Calculations on the (010) surface plane of As₄Ca₃Zn₂ in C2/m (d_slab = 8.2 Å) with DFT-r2SCAN yield a mean distance to the nearest neighbour of 2.586 Å, a distance between the film's outermost nuclei of 6.568 Å and a shortest distance between two atoms of 2.383 Å.
With DFT-HSE06, we obtain for a neutral Se vacancy (next to 6 Sn) in SrSn2Se3 in P-3m1 (24-atom cell) a calculated widest gap near the Fermi level of 1.043 eV and a calculated gap between filled and empty levels of 1.043 eV.
With SG4, we obtain for a neutral Cu vacancy in Ta3Cu2 in I4/mmm (25-atom cell) a density of states within about 0.4 eV of the Fermi level of 0.600 states/eV per atom.
Calculations on the (110) surface plane of AsNaSr in F-43m (d_slab = 15.1 Å) with DFT-PBEsol yield an ionization energy of 3.62 eV.
Calculations on P at the C position (P_C) in B₂C₂HfSr in P-3m1 (on 1 of 8 sublattice sites) with DFT-PBEsol yield a density of states within about 0.4 eV of the Fermi level of 0.245 states/eV per atom.
With DFT-HSE06, we obtain for the neutral Te vacancy (V_Te) (site 3 of 4) in Se₂TaTe₂W in P3m1 (simulation box of 36 atoms) a density of states within about 0.4 eV of the Fermi level of 0.326 states/eV per atom.
Calculations on Sb substituting for Te in Pd2MnTe4 in I41/amd (1 in 16) with DFT-PBEsol yield a lattice constant a of 7.834 Å, a lattice constant c of 11.05 Å, a mean distance from the doped site to its 4 nearest neighbours of 2.651 Å and a change in volume per atom of -0.058 %.
With DFT-PBEsol, we obtain for the (100) surface plane of CHf₂NZr₂ in Cmmm (d_slab = 11.3 Å) a work function of 3.43 eV.
Calculations on BaSrPt in F-43m with DFT-r2SCAN yield a calculated gap between filled and empty levels of 0.000 eV.
With DFT-HSE06, we obtain for L12 Ir₃Ti a density of states within about 0.2 eV of the Fermi level of 0.477 states/eV per atom and a mean Fermi velocity of 5.779 10⁵ m/s.
Calculations on the (010) surface plane of BeCd₂SeTe₂ in Imm2 (d_slab = 6.4 Å) with HSEsol yield an ionization energy of 5.44 eV.
With HISS+SOC, we obtain for the (001) surface plane of Ba₂Ca₄Sr₃ in C2/m (d_slab = 8.6 Å) (remark: doubtful: it includes the strain energy of another functional's geometry) a surface energy of 0.38 J/m².